Computed values

We ran r²SCAN with HSE06 band edges on a Ga atom occupying a Ti lattice site (Ga_Ti) in cubic perovskite SrTiO3 (with the pure elements as reservoirs) (remark: not checked against measurements) and found that its defect formation energy at mid-gap is 5.01 eV and its lowest-formation-energy charge state at midgap is -1 e.